Calculated properties

[DD-PBE0 on HSE06 geometries] c-Si, lattice vacancy, charge +1, spin 1/2, about D2d symmetry, nucleus: Si with 4 Si at 2.34 to 2.39 Å, 2.35 Å from the atom with the most spin, mean of 8 alike (remark: the ground state is unsure; may not be the lowest state of this charge; not fully relaxed; not the lowest state that a search found): atomic spin population (Voronoi partitioning) = 0.020 electrons
[PBEsol on HSE06 geometries] 4H-SiC, interstitial nickel atom, 4H polytype, charge +2, spin 1, about C3v symmetry, nucleus: Si with 4 C at 1.79 to 1.98 Å and 1 Ni at 2.15 Å, 2.15 Å from the atom with the most spin, mean of 3 alike: atomic spin population (Voronoi partitioning) = 0.018 electrons
[PBEsol on HSE06 geometries] monoclinic HfO2, tin substitutional on hafnium adjacent to the oxygen vacancy, charge +1, spin 1/2, on the O site with 3 Hf at a mean 2.08 Å, about C1 symmetry, nucleus: Sn with 6 O at 2.07 to 2.33 Å, part of the defect and with the most spin (remark: this charge is never the stable one): atomic spin population (Voronoi partitioning) = 0.360 electrons